{"formula": "MgMnO3", "sg": "I4/mcm, no. 140", "xc": "GGA-PBE", "remark": "doubtful", "m_e* [m₀]": 0.38}
{"formula": "ScInO3", "sg": "R32", "xc": "HSE", "calculated direct gap E_g,dir [eV]": 4.773}